{"compound": "VMoN2", "space_group": "P-6m2", "method": "r2SCAN", "density of states within about 0.4 eV of the Fermi level [states/eV per atom]": 0.449}
{"compound": "TiSi", "space_group": "Cmcm", "method": "PBEsol", "density of states within about 0.4 eV of the Fermi level [states/eV per atom]": 0.458}
{"compound": "NbV2", "space_group": "P63/mmc, No. 194", "method": "r2SCAN", "density of states within about 0.4 eV of the Fermi level [states/eV per atom]": 1.012}
{"compound": "ordered Zr0.5Ti0.5PdCuAl", "space_group": "P-4m2, No. 115", "system": "W-on-Ti substitution, 1 out of 4", "method": "r²SCAN+SOC", "density of states within about 0.4 eV of the Fermi level [states/eV per atom]": 0.341}
{"compound": "NbRuCo4", "space_group": "F-43m, No. 216", "system": "Ir-on-Co substitution, 1 out of 16", "method": "r²SCAN+rVV10", "density of states within about 0.4 eV of the Fermi level [states/eV per atom]": 0.918, "spin polarisation near the Fermi level [%]": -49.58, "net spin moment of the cell [μB]": 29.56, "largest spin moment on one atom [μB]": 1.934}
{"compound": "Nb5Pt4Cu", "space_group": "P4/mmm, No. 123", "system": "neutral Pt-on-Cu antisite, 40-atom supercell", "method": "r²SCAN+SOC", "density of states within about 0.4 eV of the Fermi level [states/eV per atom]": 0.663}
{"compound": "TiVS3", "space_group": "P21/m, No. 11", "system": "P-on-S substitution (4-fold site), 1 out of 18", "method": "HSE06", "density of states within about 0.4 eV of the Fermi level [states/eV per atom]": 0.407}
{"compound": "NbVSb4", "space_group": "Cm, No. 8", "method": "r²SCAN+SOC", "density of states within about 0.4 eV of the Fermi level [states/eV per atom]": 0.307}